{"formula": "α-cristobalite SiO2(101) with a single-silanol surface concentration of 4.9 × 10¹⁴ cm⁻²", "case": "reaction Si-O-H* + Sn(NMe2)4 → Si-O-Sn(NMe2)3* + HNMe2 (next cycle's ligand exchange; following O-H* + SiCl4 → O-SiCl3* + HCl and then O-SiCl3* + H2O → O-SiCl2(OH)* + HCl and then O-SiCl2(OH)* + H2O → O-SiCl(OH)2* + HCl and then O-SiCl(OH)2* + H2O → O-Si(OH)3* + HCl; the grafted Si is bonded to one O of the surface), 1.63 nm² cell", "xc": "HSE06-D3(BJ)//r2SCAN+rVV10", "slab LUMO energy relative to vacuum after the reaction step (any gaseous product removed) [eV]": -1.32}
{"formula": "Ge(100)-(2×1), with one OH and one H on each dimer, and every OH on the same side of the row", "case": "etch step (*Ge)2(*GeH)Ge(OH) + HF(g) + HF(g) → (*Ge)2(*GeH)GeF + HF(g) + H2O(g) (HF replacing OH, with a second HF as the proton's relay), at the Ge that starts bonded to O at 1.80, Ge at 2.44, Ge at 2.45 and Ge at 2.52 Å, whose 1.80 Å bond breaks, 1.28 nm² cell", "xc": "HSE06-D3(BJ)//r2SCAN+rVV10", "remark": "its k-points omit Γ, so the gap may be too wide", "lowest unoccupied energy level of the slab relative to vacuum after the reaction step and removal of any gaseous product [eV]": -3.80}